crystal	symmetry	system	method	remark	result
Fe3MnSe4F4	P3m1	-	rev-vdW-DF2	-	DOS within ~0.4 eV of EF 0.927 states/eV per atom; degree of spin polarisation around EF -28.51 %; max. atomic spin moment ms 3.398 Bohr magnetons
Ag5CaF8	I-4	O_{F} (2-fold site), 1/16 substitution	LDA	-	DOS within ~0.4 eV of EF 0.382 states/eV per atom
full-Heusler AlFeCo2	-	Mn_{Co}, 1/16 substitution	HSE06	-	DOS within ~0.4 eV of EF 0.349 states/eV per atom; degree of spin polarisation around EF -23.54 %; net μ_spin per cell 44.11 Bohr magnetons; max. atomic spin moment ms 3.553 Bohr magnetons
Sn2FeMgO6	R3	-	r²SCAN	doubtful: the run may have ended in a false, metastable or unconverged electronic or spin state	DOS within ~0.4 eV of EF 0.285 states/eV per atom; degree of spin polarisation around EF -94.91 %; max. atomic spin moment ms 3.588 Bohr magnetons